Simulation summary

Calculations on ZrO2 in the centrosymmetric, antipolar orthorhombic Pbca structure (pinned to the (011) surface mesh of the polar phase at +3% biaxial strain, own lowest-energy film orientation) with LDA (remark: not checked against measurements) yield a shortest edge length of the pseudo-cubic unit cell of 4.993 Å, a middle pseudocubic lattice parameter of 5.059 Å and a longest pseudocubic lattice constant of 5.370 Å.
With rev-vdW-DF2, we obtain for the dissociation of adsorbed Mo(PF3)6 into adsorbed Mo(PF3)5 and PF3 on the Si-terminated Mo5Si3(110) surface (remark: this method puts whole depositions too far uphill) an energy of reaction with all species adsorbed separately of -0.85 eV.